Calculated properties

B8P5Sb3 [#6] | GGA-PBEsol (remark: doubtful: the gap is so narrow that the bands may be crossed or inverted) | computed smallest direct gap: 0.103 eV
Ca2SbBr [R-3m], on the lattice of Sr2SbBr | PBE0 | computed smallest direct gap: 2.382 eV
Mg3O4Zn [#65] | B3LYP | computed smallest direct gap: 5.771 eV
HgPb2Cl4 [C2/m] | LDA | computed smallest direct gap: 1.847 eV
Br2CaF2Sr [#2] | HSE | computed smallest direct gap: 5.967 eV
In2BP3 [I-4m2], -1.2% biaxial strain in the (001) plane | r²SCAN | computed smallest direct gap: 0.552 eV
Al3AsInP2Sb [#38], at 3 GPa | r²SCAN | computed smallest direct gap: 0.487 eV
GePt2SiTi2 [#160], -0.75% uniaxial strain along [0001] | AM05 | computed smallest direct gap: 1.164 eV